Relaxed structures from a DFT study of Li on Zr's site in HfZrO4 (P21)

They can include metastable forms and reference structures, such as a clean host or a free molecule. Learned potentials proposed many of the starting structures, and made any amorphous part.

A periodic cell (Hf16LiO64Zr15, charge +1), relaxed in HSE06 with forces of up to 0.12 eV/Å left:
96
Lattice="-0.0046 0 10.5321 10.0993 0 5.2652 -0.0023 10.1551 5.266" pbc="T T T"
Li 0.735 2.637 2.611
O 5.311 1.246 3.95
O 0.145 1.27 3.911
O 0.205 6.412 3.853
O 0.074 3.915 4.151
O 2.83 0.803 4.373
O 7.965 0.69 4.581
Hf 3.917 2.41 5.255
Hf 1.148 0.089 5.401
Hf 1.158 5.109 5.417
O 2.217 3.304 5.878
O 7.153 3.19 5.952
O 2.28 8.581 6.074
O 4.89 6.274 6.445
O 4.885 1.208 6.538
O 9.976 1.295 6.467
O 4.853 3.752 6.746
O 2.243 9.743 6.929
O 2.248 0.832 7.113
O 2.217 5.895 7.146
O 7.26 0.721 7.207
O 7.22 5.735 7.164
Zr 1.186 2.587 7.732
Zr 6.283 7.518 7.744
Zr 6.253 2.524 7.784
Zr 1.154 7.653 7.795
Zr 8.992 0.064 8.066
Zr 3.84 5.095 8.095
Zr 8.971 5.068 8.077
Zr 4.03 10.024 8.186
O 7.918 3.262 8.604
O 7.92 8.343 8.592
O 2.839 3.308 8.702
O 2.943 8.201 8.673
O 0.13 1.332 9.065
O 5.223 6.315 9.126
O 0.178 6.367 9.136
O 5.193 1.232 9.166
O 0.205 3.82 9.345
O 5.259 3.779 9.345
O 0.227 8.9 9.306
O 5.248 8.86 9.379
O 7.867 0.735 9.83
O 2.756 0.844 9.842
O 2.832 5.779 9.842
O 7.894 5.854 9.804
Hf 3.938 2.518 10.364
Hf 8.944 2.542 10.351
Hf 3.832 7.559 10.424
Hf 8.923 7.618 10.355
Hf 0.997 0.096 10.558
Hf 6.266 5.052 10.7
Hf 1.087 5.125 10.751
Hf 6.3 10.132 10.752
O 7.233 8.321 11.243
O 7.266 3.266 11.277
O 2.229 8.485 11.273
O 2.356 3.426 11.471
O 4.776 1.22 11.819
O 9.91 1.316 11.768
O 4.886 6.306 11.752
O 9.93 6.384 11.754
O 4.927 3.795 11.949
O 9.9 8.892 11.887
O 9.958 3.842 12.002
O 4.88 8.855 12.014
O 7.25 5.804 12.449
O 2.204 5.993 12.372
O 7.171 0.74 12.473
O 2.525 3.364 12.913
Zr 6.215 2.545 13.028
Zr 6.284 7.613 13.01
Zr 1.162 7.697 12.966
Zr 3.826 5.118 13.21
Zr 8.869 0.028 13.296
Zr 8.913 5.089 13.348
Zr 3.834 10.122 13.363
O 7.842 3.328 13.946
O 7.957 8.355 13.87
O 2.829 8.391 13.988
O 5.244 6.318 14.374
O 0.153 8.931 14.54
O 4.933 3.761 14.592
O 5.252 8.858 14.616
O 2.833 5.829 15.013
O 7.89 5.831 15.104
Hf 3.995 7.528 15.588
Hf 8.904 7.649 15.617
Hf 8.938 2.579 15.69
Hf 6.223 4.992 15.96
Hf 6.229 10.133 15.994
O 7.25 8.359 16.52
O 9.912 6.437 17.027
O 9.794 3.912 17.111
O 4.9 8.793 17.238
O 9.909 8.957 17.165

A periodic cell (Hf16LiO64Zr15, net moment 1 μB), relaxed in HSE06 with forces of up to 0.23 eV/Å left:
96
Lattice="-0.0046 0 10.5321 10.0993 0 5.2652 -0.0023 10.1551 5.266" pbc="T T T"
O 2.084 0 1.959
Li 0.762 2.578 2.571
O 0.196 6.405 3.834
O 5.293 1.25 3.928
O 0.149 1.275 3.922
O 0.074 3.915 4.157
O 2.849 0.814 4.45
O 7.943 0.714 4.57
Hf 3.926 2.42 5.256
Hf 1.148 0.084 5.397
Hf 1.162 5.103 5.418
O 7.17 3.21 5.944
O 2.223 3.298 5.889
O 2.194 8.357 5.951
O 4.873 6.287 6.441
O 4.892 1.21 6.533
O 9.953 1.271 6.464
O 4.866 3.759 6.749
O 2.241 0.813 7.141
O 7.262 0.721 7.199
O 7.217 5.747 7.161
O 2.202 5.844 7.167
Zr 6.271 7.535 7.743
Zr 1.193 7.683 7.731
Zr 6.271 2.522 7.768
Zr 1.188 2.571 7.75
Zr 8.998 0.065 8.068
Zr 3.841 5.089 8.094
Zr 8.971 5.061 8.065
Zr 3.971 10.054 8.146
O 7.928 3.258 8.598
O 2.943 8.218 8.642
O 7.911 8.359 8.599
O 2.851 3.291 8.712
O 0.16 1.316 9.096
O 5.221 6.317 9.117
O 0.178 6.371 9.123
O 5.215 1.24 9.155
O 0.216 3.819 9.343
O 5.272 3.779 9.345
O 0.216 8.9 9.303
O 5.226 8.866 9.385
O 7.872 0.738 9.829
O 2.836 5.791 9.837
O 7.891 5.854 9.793
O 2.799 0.812 9.865
Hf 3.959 2.511 10.364
Hf 8.952 2.542 10.358
Hf 3.836 7.574 10.407
Hf 8.924 7.616 10.354
Hf 1.084 0.019 10.652
Hf 1.091 5.138 10.738
Hf 6.272 5.058 10.703
Hf 6.291 10.122 10.736
O 7.227 8.317 11.236
O 2.217 8.472 11.242
O 7.28 3.278 11.271
O 2.387 3.447 11.46
O 4.879 6.311 11.737
O 9.92 6.364 11.74
O 4.802 1.225 11.802
O 9.917 1.313 11.779
O 9.864 8.874 11.902
O 4.951 3.796 11.956
O 9.965 3.831 12.008
O 4.886 8.86 12.016
O 7.253 5.811 12.447
O 2.195 5.982 12.373
O 7.197 0.742 12.466
O 2.543 3.356 12.913
Zr 6.235 2.535 13.031
Zr 6.267 7.609 13.023
Zr 1.158 7.695 12.969
Zr 3.83 5.117 13.204
Zr 8.896 0.035 13.325
Zr 8.926 5.095 13.34
Zr 3.846 10.122 13.366
O 7.862 3.323 13.936
O 2.844 8.379 13.916
O 7.929 8.37 13.877
O 5.231 6.312 14.358
O 4.949 3.764 14.595
O 0.16 8.924 14.555
O 5.222 8.856 14.637
O 2.835 5.792 15.002
O 7.885 5.842 15.09
Hf 3.902 7.546 15.615
Hf 8.911 7.654 15.603
Hf 8.96 2.566 15.691
Hf 6.215 5.017 15.952
Hf 6.233 10.123 15.992
O 7.25 8.354 16.52
O 9.903 6.434 17.011
O 9.823 3.905 17.114
O 9.911 8.957 17.175
O 4.897 8.815 17.252

A periodic cell (Hf16LiO64Zr15, charge -1), relaxed in HSE06 with forces of up to 0.39 eV/Å left:
96
Lattice="-0.0046 0 10.5321 10.0993 0 5.2652 -0.0023 10.1551 5.266" pbc="T T T"
O 2.175 0.382 1.926
Li 0.951 2.321 2.503
O 0.202 6.408 3.837
O 0.151 1.276 3.936
O 5.265 1.273 3.901
O 0.06 3.933 4.177
O 2.871 0.793 4.538
O 2.857 5.748 4.476
O 7.921 0.729 4.559
Hf 3.936 2.435 5.243
Hf 1.148 0.08 5.401
Hf 1.166 5.104 5.42
O 7.169 3.221 5.937
O 2.213 3.275 5.883
O 2.139 8.2 5.905
O 4.889 1.225 6.524
O 9.882 1.245 6.466
O 4.851 6.303 6.458
O 4.864 3.767 6.744
O 7.236 0.706 7.199
O 2.214 0.782 7.173
O 2.172 5.764 7.202
O 7.206 5.755 7.175
Zr 1.196 7.637 7.713
Zr 6.244 7.579 7.745
Zr 6.278 2.522 7.757
Zr 1.184 2.566 7.758
Zr 8.989 0.067 8.072
Zr 3.851 5.083 8.104
Zr 8.974 5.053 8.064
Zr 3.855 10.125 8.075
O 7.931 3.251 8.595
O 2.906 8.261 8.611
O 7.916 8.358 8.601
O 2.861 3.27 8.714
O 0.183 1.322 9.132
O 5.229 1.259 9.142
O 5.22 6.331 9.12
O 0.171 6.366 9.135
O 0.229 3.822 9.343
O 5.272 3.793 9.344
O 0.21 8.9 9.305
O 5.231 8.866 9.358
O 7.878 0.739 9.827
O 2.849 0.776 9.842
O 2.842 5.804 9.838
O 7.899 5.861 9.802
Hf 8.943 7.628 10.348
Hf 3.968 2.512 10.366
Hf 8.963 2.548 10.361
Hf 3.844 7.607 10.381
Hf 1.094 5.143 10.749
Hf 6.275 5.075 10.703
Hf 6.269 10.122 10.707
Hf 1.17 0.01 10.756
O 7.243 8.33 11.236
O 2.201 8.45 11.228
O 7.281 3.289 11.261
O 2.382 3.427 11.472
O 4.877 6.338 11.731
O 9.896 6.35 11.746
O 4.861 1.253 11.767
O 9.913 1.313 11.793
O 4.952 3.814 11.949
O 9.903 8.874 11.936
O 9.96 3.825 12.012
O 4.881 8.873 11.982
O 2.19 5.975 12.382
O 7.218 0.734 12.464
O 7.239 5.809 12.459
O 2.569 3.381 12.931
Zr 6.242 2.532 13.025
Zr 6.257 7.628 13.017
Zr 1.158 7.703 12.977
Zr 3.845 5.138 13.211
Zr 8.921 5.091 13.345
Zr 8.921 0.043 13.354
Zr 3.851 10.134 13.362
O 7.881 3.309 13.924
O 2.873 8.357 13.881
O 7.928 8.358 13.88
O 5.24 6.331 14.364
O 4.978 3.782 14.589
O 0.176 8.935 14.571
O 5.227 8.873 14.616
O 7.888 5.833 15.102
Hf 3.867 7.563 15.621
Hf 8.913 7.656 15.608
Hf 8.969 2.563 15.694
Hf 6.209 5.04 15.965
Hf 6.236 10.128 15.985
O 7.234 8.345 16.516
O 9.901 6.435 17.019
O 9.819 3.909 17.101
O 4.863 8.842 17.225
O 9.902 8.955 17.179

A periodic cell (Hf16LiO64Zr15, charge -2, net moment 1 μB), relaxed in HSE06 with forces of up to 0.11 eV/Å left:
96
Lattice="-0.0046 0 10.5321 10.0993 0 5.2652 -0.0023 10.1551 5.266" pbc="T T T"
O 2.191 0.504 1.911
Li 1.22 2.29 2.471
O 2.774 3.28 3.35
O 0.2 6.401 3.842
O 0.162 1.277 3.926
O 5.228 1.29 3.851
O 0.046 3.933 4.163
O 7.889 0.733 4.537
O 2.873 5.765 4.537
O 2.894 0.713 4.575
Hf 3.904 2.504 5.131
Hf 1.15 0.067 5.4
Hf 1.149 5.097 5.418
O 2.189 3.269 5.881
O 2.153 8.252 5.926
O 7.183 3.226 5.953
O 9.848 1.221 6.449
O 4.859 1.257 6.479
O 4.862 6.331 6.458
O 4.862 3.796 6.707
O 2.168 0.739 7.181
O 7.216 0.71 7.194
O 2.162 5.773 7.194
O 7.221 5.779 7.189
Zr 1.169 2.558 7.746
Zr 1.182 7.62 7.726
Zr 6.246 7.6 7.731
Zr 6.232 2.525 7.75
Zr 8.974 5.047 8.048
Zr 3.849 0 8.07
Zr 8.984 0.075 8.064
Zr 3.853 5.085 8.081
Zr 3.849 10.14 8.061
O 2.887 3.247 8.571
O 7.891 3.263 8.604
O 2.899 8.281 8.591
O 7.926 8.355 8.591
O 0.177 1.308 9.13
O 5.213 1.257 9.106
O 5.224 6.345 9.104
O 0.158 6.362 9.108
O 0.221 3.818 9.307
O 0.207 8.896 9.307
O 5.244 8.877 9.337
O 5.217 3.812 9.364
O 2.836 0.747 9.815
O 7.874 0.751 9.809
O 2.847 5.822 9.819
O 7.882 5.865 9.814
Hf 8.952 2.547 10.338
Hf 8.932 7.63 10.343
Hf 3.836 2.543 10.389
Hf 3.854 7.612 10.36
Hf 6.22 0.001 10.696
Hf 6.25 5.076 10.699
Hf 6.239 10.148 10.705
Hf 1.16 0.021 10.754
Hf 1.18 5.021 10.772
O 2.275 3.368 11.243
O 2.192 8.395 11.225
O 7.243 8.353 11.23
O 7.255 3.294 11.255
O 4.856 1.272 11.734
O 4.878 6.349 11.72
O 9.893 6.352 11.731
O 9.892 1.31 11.779
O 9.912 8.871 11.944
O 4.882 3.807 12.008
O 9.949 3.829 11.988
O 4.875 8.884 11.964
O 7.212 0.726 12.448
O 7.228 5.809 12.464
O 2.204 5.886 12.452
Zr 6.25 2.545 13.015
Zr 6.26 7.64 13.004
Zr 1.161 7.678 12.972
Zr 8.916 0.042 13.344
Zr 3.871 5.133 13.298
Zr 8.925 5.088 13.341
O 7.922 3.283 13.896
O 2.879 8.339 13.871
O 7.932 8.353 13.875
O 5.226 6.359 14.362
O 5.188 3.813 14.604
O 0.175 8.928 14.572
O 5.229 8.885 14.6
O 7.893 5.826 15.099
Hf 3.867 7.598 15.625
Hf 8.933 7.63 15.614
Hf 8.962 2.565 15.685
Hf 6.229 5.052 15.978
O 7.236 8.348 16.499
O 9.936 6.411 17.017
O 9.772 3.899 17.09
O 4.863 8.865 17.209
O 9.902 8.941 17.181

A periodic cell (Hf16LiO64Zr15, charge -3), relaxed in HSE06 with forces of up to 0.20 eV/Å left:
96
Lattice="-0.0046 0 10.5321 10.0993 0 5.2652 -0.0023 10.1551 5.266" pbc="T T T"
O 2.192 0.517 1.908
Li 1.373 2.315 2.539
O 2.925 3.275 3.384
O 0.189 6.398 3.837
O 0.166 1.27 3.936
O 5.239 1.275 3.855
O 0.038 3.93 4.165
O 7.886 0.733 4.543
O 2.887 0.701 4.577
O 2.854 5.803 4.567
Hf 3.838 2.549 5.047
Hf 6.222 0.008 5.445
Hf 1.144 0.063 5.406
Hf 1.154 5.073 5.419
O 2.152 8.265 5.927
O 7.196 3.237 5.959
O 2.166 3.265 5.977
O 9.85 1.221 6.456
O 4.846 1.266 6.482
O 4.858 6.346 6.459
O 4.854 3.818 6.677
O 2.15 0.722 7.192
O 7.212 0.715 7.194
O 2.156 5.779 7.202
O 7.218 5.784 7.192
Zr 6.216 2.535 7.724
Zr 1.188 7.622 7.722
Zr 6.24 7.607 7.73
Zr 1.179 2.564 7.752
Zr 8.967 5.039 8.047
Zr 3.851 0.023 8.063
Zr 8.979 0.08 8.064
Zr 3.849 5.082 8.068
Zr 3.847 10.153 8.061
O 2.905 3.243 8.579
O 7.885 3.252 8.6
O 2.897 8.291 8.587
O 7.924 8.354 8.589
O 0.176 1.3 9.144
O 5.226 1.261 9.115
O 5.219 6.344 9.089
O 0.158 6.363 9.108
O 0.228 3.82 9.305
O 5.225 3.816 9.34
O 0.199 8.892 9.305
O 5.239 8.875 9.337
O 7.879 0.734 9.816
O 2.841 0.762 9.82
O 2.842 5.833 9.808
O 7.881 5.865 9.812
Hf 8.95 2.544 10.335
Hf 8.919 7.626 10.349
Hf 3.844 2.559 10.394
Hf 3.854 7.605 10.366
Hf 6.215 0.002 10.694
Hf 6.242 5.076 10.698
Hf 1.162 0.028 10.757
Hf 1.177 5.038 10.767
O 2.289 3.408 11.219
O 2.179 8.382 11.219
O 7.232 8.352 11.23
O 7.266 3.286 11.252
O 4.86 1.275 11.74
O 9.898 6.347 11.726
O 4.891 6.352 11.692
O 9.886 1.307 11.79
O 9.91 8.87 11.948
O 4.926 3.81 11.966
O 9.931 3.822 11.989
O 4.863 8.886 11.963
O 7.211 0.716 12.448
O 7.236 5.801 12.461
O 2.182 5.886 12.455
Zr 6.254 2.549 13.018
Zr 6.228 7.609 13.002
Zr 1.16 7.673 12.976
Zr 3.777 4.975 13.331
Zr 8.928 5.082 13.335
Zr 8.912 0.045 13.354
O 7.947 3.263 13.891
O 7.919 8.345 13.864
O 2.865 8.365 13.868
O 5.199 6.335 14.358
O 5.281 3.803 14.596
O 0.168 8.925 14.579
O 5.225 8.884 14.59
O 7.896 5.824 15.093
Hf 3.855 7.595 15.604
Hf 8.921 7.632 15.606
Hf 8.968 2.565 15.694
Hf 6.223 5.066 15.968
O 7.227 8.341 16.492
O 9.917 6.418 17.016
O 9.782 3.906 17.087
O 4.863 8.876 17.208
O 9.897 8.942 17.184

A periodic cell (Hf16LiO64Zr15, charge +2, net moment 1 μB), relaxed in DD-RSH-CAM with forces of up to 0.28 eV/Å left:
96
Lattice="-0.0046 0 10.5321 10.0993 0 5.2652 -0.0023 10.1551 5.266" pbc="T T T"
Li 0.521 2.577 2.598
O 0.193 6.402 3.846
O 0.115 1.255 3.917
O 5.302 1.255 3.943
O 0.075 3.911 4.165
O 2.822 0.836 4.352
O 7.961 0.718 4.567
Hf 3.92 2.404 5.282
Hf 1.155 0.077 5.398
Hf 1.165 5.107 5.428
O 2.235 3.331 5.907
O 7.167 3.207 5.957
O 2.296 8.586 6.089
O 4.912 6.273 6.437
O 4.911 1.205 6.535
O 9.967 1.291 6.463
O 4.87 3.751 6.75
O 2.29 9.757 6.897
O 2.282 0.848 7.082
O 2.234 5.922 7.148
O 7.276 0.735 7.198
O 7.242 5.752 7.155
Zr 1.193 2.574 7.732
Zr 6.282 2.521 7.771
Zr 6.299 7.509 7.756
Zr 1.156 7.659 7.796
Zr 8.981 0.049 8.068
Zr 3.838 5.085 8.083
Zr 8.973 5.059 8.082
Zr 4.033 10.013 8.195
O 7.935 3.271 8.604
O 7.912 8.368 8.611
O 2.841 3.316 8.722
O 2.922 8.237 8.696
O 5.195 1.233 9.143
O 0.133 1.326 9.061
O 5.197 6.317 9.117
O 0.167 6.363 9.13
O 0.197 3.82 9.343
O 5.287 3.778 9.328
O 0.222 8.889 9.319
O 5.242 8.862 9.396
O 2.763 0.842 9.809
O 7.844 0.765 9.824
O 7.87 5.877 9.789
O 2.825 5.769 9.86
Hf 4 2.485 10.298
Hf 8.935 2.538 10.369
Hf 3.838 7.562 10.415
Hf 8.928 7.614 10.359
Hf 1.009 0.095 10.556
Hf 6.265 5.06 10.697
Hf 1.038 5.175 10.693
Hf 6.316 10.138 10.743
O 7.249 3.295 11.288
O 7.261 8.346 11.26
O 2.239 8.451 11.296
O 2.274 3.155 11.518
O 4.795 1.223 11.805
O 9.934 1.314 11.762
O 4.895 6.327 11.76
O 9.938 6.38 11.753
O 4.852 3.798 11.944
O 9.928 8.89 11.904
O 9.966 3.839 12.017
O 4.902 8.86 12.02
O 7.248 5.826 12.44
O 2.191 5.86 12.401
O 7.196 0.775 12.466
O 2.388 3.293 12.806
Zr 6.203 2.542 13.022
Zr 6.303 7.638 13.006
Zr 1.175 7.668 12.982
Zr 3.907 5.195 13.247
Zr 8.874 0.022 13.297
Zr 8.893 5.081 13.335
Zr 3.838 10.102 13.347
O 7.948 8.383 13.89
O 7.812 3.356 13.955
O 2.837 8.373 13.978
O 5.251 6.346 14.37
O 4.895 3.771 14.579
O 0.161 8.92 14.554
O 5.243 8.864 14.636
O 2.839 5.844 15.013
O 7.89 5.854 15.097
Hf 3.991 7.543 15.617
Hf 8.899 7.662 15.628
Hf 8.937 2.576 15.679
Hf 6.242 4.996 15.966
Hf 6.241 10.127 16.004
O 7.272 8.386 16.549
O 9.927 6.456 17.011
O 9.809 3.929 17.103
O 9.94 8.957 17.191
O 4.918 8.788 17.264

A periodic cell (Hf16LiO64Zr15, charge +1), relaxed in DD-RSH-CAM with forces of up to 0.14 eV/Å left:
96
Lattice="-0.0046 0 10.5321 10.0993 0 5.2652 -0.0023 10.1551 5.266" pbc="T T T"
Li 0.737 2.622 2.606
O 0.186 6.403 3.833
O 5.3 1.242 3.937
O 0.127 1.255 3.904
O 0.054 3.913 4.171
O 2.826 0.814 4.376
O 7.947 0.712 4.565
Hf 3.915 2.402 5.265
Hf 1.154 0.078 5.4
Hf 1.163 5.099 5.417
O 2.233 3.322 5.891
O 7.169 3.205 5.972
O 2.286 8.579 6.086
O 4.905 6.266 6.425
O 4.902 1.202 6.529
O 9.973 1.278 6.451
O 4.868 3.745 6.763
O 2.269 9.759 6.908
O 2.272 0.856 7.099
O 7.239 5.753 7.15
O 2.237 5.921 7.128
O 7.277 0.738 7.195
Zr 1.192 2.573 7.742
Zr 6.29 7.504 7.749
Zr 6.258 2.514 7.789
Zr 1.153 7.642 7.8
Zr 8.985 0.049 8.064
Zr 3.836 5.087 8.086
Zr 8.966 5.052 8.076
Zr 4.026 10.01 8.193
O 7.9 3.282 8.621
O 7.897 8.366 8.61
O 2.829 3.325 8.705
O 2.917 8.233 8.692
O 0.127 1.315 9.057
O 5.203 6.311 9.103
O 0.16 6.355 9.115
O 5.178 1.229 9.151
O 0.216 8.887 9.32
O 0.188 3.809 9.357
O 5.25 3.772 9.358
O 5.224 8.858 9.403
O 7.846 0.756 9.816
O 2.743 0.86 9.828
O 2.812 5.799 9.816
O 7.87 5.876 9.788
Hf 3.938 2.506 10.363
Hf 8.936 2.528 10.355
Hf 3.816 7.548 10.426
Hf 8.918 7.605 10.36
Hf 1.005 0.083 10.554
Hf 6.27 5.042 10.699
Hf 1.092 5.116 10.743
Hf 6.304 10.127 10.749
O 7.286 3.289 11.295
O 7.252 8.341 11.261
O 2.243 8.502 11.292
O 2.375 3.454 11.454
O 4.894 6.296 11.737
O 9.941 6.375 11.737
O 4.793 1.213 11.806
O 9.927 1.311 11.759
O 9.917 8.882 11.909
O 4.942 3.788 11.968
O 9.98 3.838 12.024
O 4.896 8.848 12.039
O 2.23 6.014 12.35
O 7.265 5.824 12.437
O 7.191 0.759 12.46
O 2.512 3.386 12.891
Zr 6.22 2.534 13.032
Zr 6.289 7.607 13.015
Zr 1.165 7.684 12.972
Zr 3.832 5.116 13.2
Zr 8.866 0.015 13.296
Zr 8.906 5.072 13.341
Zr 3.833 10.112 13.354
O 7.939 8.374 13.887
O 7.822 3.346 13.959
O 2.812 8.408 13.995
O 5.224 6.321 14.354
O 4.924 3.761 14.609
O 0.136 8.919 14.555
O 5.237 8.853 14.636
O 2.82 5.838 14.996
O 7.872 5.847 15.088
Hf 3.985 7.516 15.59
Hf 8.899 7.636 15.62
Hf 8.934 2.569 15.697
Hf 6.227 4.981 15.954
Hf 6.231 10.123 15.996
O 7.27 8.376 16.536
O 9.931 6.43 17.008
O 9.804 3.906 17.123
O 9.925 8.951 17.186
O 4.918 8.785 17.263

A periodic cell (Hf16LiO64Zr15, net moment 1 μB), relaxed in DD-RSH-CAM with forces of up to 0.10 eV/Å left:
96
Lattice="-0.0046 0 10.5321 10.0993 0 5.2652 -0.0023 10.1551 5.266" pbc="T T T"
O 2.095 0.065 1.97
Li 0.753 2.576 2.56
O 0.181 6.395 3.814
O 5.295 1.246 3.923
O 0.135 1.267 3.913
O 0.05 3.914 4.175
O 2.849 0.825 4.448
O 7.938 0.72 4.564
Hf 3.927 2.414 5.266
Hf 1.156 0.076 5.394
Hf 1.162 5.089 5.419
O 2.236 3.31 5.896
O 7.176 3.217 5.955
O 2.203 8.355 5.962
O 4.885 6.285 6.422
O 4.908 1.206 6.529
O 9.966 1.261 6.453
O 4.876 3.755 6.756
O 2.261 0.829 7.133
O 7.231 5.759 7.144
O 2.22 5.855 7.15
O 7.28 0.741 7.193
Zr 6.282 7.519 7.745
Zr 1.203 7.668 7.72
Zr 6.271 2.517 7.772
Zr 1.19 2.556 7.76
Zr 8.995 0.056 8.069
Zr 8.966 5.048 8.063
Zr 3.84 5.079 8.086
Zr 3.993 10.05 8.166
O 7.911 3.274 8.61
O 7.891 8.376 8.612
O 2.842 3.3 8.713
O 2.924 8.249 8.652
O 5.204 1.236 9.148
O 0.154 1.301 9.087
O 5.204 6.315 9.097
O 0.165 6.359 9.103
O 0.207 8.893 9.31
O 0.201 3.807 9.355
O 5.259 3.776 9.354
O 5.203 8.867 9.427
O 7.858 0.751 9.823
O 2.821 5.804 9.812
O 7.87 5.873 9.772
O 2.79 0.82 9.865
Hf 3.954 2.5 10.367
Hf 8.943 2.525 10.36
Hf 3.82 7.563 10.406
Hf 8.919 7.605 10.355
Hf 1.091 0.002 10.648
Hf 1.09 5.131 10.727
Hf 6.274 5.051 10.699
Hf 6.3 10.114 10.745
O 7.294 3.294 11.284
O 7.244 8.33 11.254
O 2.229 8.49 11.255
O 2.391 3.466 11.444
O 4.89 6.307 11.72
O 9.928 6.355 11.723
O 4.819 1.223 11.801
O 9.933 1.309 11.768
O 9.883 8.87 11.916
O 4.957 3.793 11.963
O 9.985 3.826 12.029
O 4.907 8.855 12.053
O 2.22 6.003 12.347
O 7.267 5.825 12.432
O 7.218 0.762 12.458
O 2.53 3.374 12.877
Zr 6.24 2.53 13.03
Zr 6.273 7.596 13.033
Zr 1.157 7.683 12.97
Zr 3.834 5.118 13.193
Zr 8.894 0.023 13.326
Zr 8.921 5.082 13.333
Zr 3.85 10.11 13.366
O 7.846 3.337 13.946
O 2.823 8.395 13.92
O 7.913 8.388 13.89
O 5.218 6.305 14.339
O 4.936 3.76 14.6
O 0.143 8.912 14.568
O 5.195 8.85 14.671
O 2.819 5.794 14.98
O 7.87 5.856 15.074
Hf 3.867 7.533 15.621
Hf 8.911 7.644 15.599
Hf 8.953 2.555 15.695
Hf 6.215 5.01 15.943
Hf 6.235 10.108 15.997
O 7.269 8.364 16.532
O 9.92 6.433 16.993
O 9.821 3.904 17.119
O 9.926 8.953 17.19
O 4.925 8.818 17.294

A periodic cell (Hf16LiO64Zr15, charge -1), relaxed in DD-RSH-CAM with forces of up to 0.18 eV/Å left:
96
Lattice="-0.0046 0 10.5321 10.0993 0 5.2652 -0.0023 10.1551 5.266" pbc="T T T"
O 2.214 0.422 1.895
Li 0.966 2.293 2.495
O 0.181 6.4 3.815
O 0.134 1.26 3.924
O 5.25 1.27 3.883
O 0.033 3.932 4.199
O 7.902 0.747 4.544
O 2.857 0.807 4.524
Hf 3.932 2.425 5.251
Hf 1.155 0.068 5.402
Hf 1.172 5.088 5.421
O 2.228 3.291 5.89
O 2.155 8.213 5.924
O 7.183 3.23 5.957
O 4.867 6.294 6.438
O 4.906 1.214 6.51
O 9.889 1.225 6.451
O 4.876 3.755 6.764
O 7.255 0.726 7.19
O 2.238 0.813 7.158
O 2.193 5.786 7.187
O 7.224 5.774 7.165
Zr 1.198 7.617 7.721
Zr 6.28 2.508 7.764
Zr 1.188 2.553 7.769
Zr 6.25 7.567 7.752
Zr 8.985 0.054 8.068
Zr 8.968 5.037 8.064
Zr 3.848 5.07 8.098
Zr 3.856 10.117 8.077
O 7.91 3.273 8.611
O 2.881 8.293 8.624
O 7.895 8.382 8.619
O 2.846 3.291 8.72
O 0.168 1.311 9.113
O 5.211 1.251 9.124
O 5.201 6.324 9.096
O 0.153 6.353 9.116
O 0.194 8.89 9.326
O 0.211 3.812 9.358
O 5.255 3.787 9.364
O 5.213 8.86 9.384
O 2.831 0.792 9.823
O 7.857 0.761 9.812
O 2.819 5.826 9.811
O 7.876 5.88 9.787
Hf 3.961 2.496 10.365
Hf 8.954 2.532 10.364
Hf 3.832 7.595 10.381
Hf 8.938 7.614 10.352
Hf 1.096 5.133 10.744
Hf 6.279 5.061 10.703
Hf 6.273 10.11 10.708
O 2.22 8.471 11.247
O 7.303 3.31 11.278
O 7.266 8.351 11.258
O 2.4 3.461 11.457
O 4.885 1.248 11.749
O 4.887 6.328 11.715
O 9.913 6.343 11.726
O 9.932 1.308 11.778
O 4.968 3.805 11.975
O 9.981 3.818 12.036
O 4.899 8.861 12.011
O 9.926 8.862 11.962
O 7.256 5.83 12.447
O 2.213 6.001 12.36
O 7.24 0.756 12.452
O 2.553 3.406 12.897
Zr 6.249 2.52 13.03
Zr 6.264 7.617 13.025
Zr 1.16 7.692 12.985
Zr 3.849 5.136 13.199
Zr 8.916 5.075 13.338
Zr 8.919 0.031 13.353
Zr 3.848 10.125 13.353
O 7.859 3.333 13.937
O 2.852 8.379 13.896
O 7.909 8.381 13.898
O 5.225 6.328 14.344
O 4.959 3.786 14.612
O 0.157 8.926 14.589
O 5.209 8.87 14.639
O 2.835 5.764 14.988
O 7.87 5.847 15.087
Hf 3.861 7.549 15.62
Hf 8.906 7.641 15.611
Hf 8.962 2.55 15.697
Hf 6.213 5.024 15.962
Hf 1.179 10.147 16.024
Hf 6.241 10.115 15.987
O 7.253 8.36 16.534
O 9.921 6.431 17.002
O 9.822 3.902 17.112
O 9.918 8.948 17.204
O 4.881 8.835 17.253
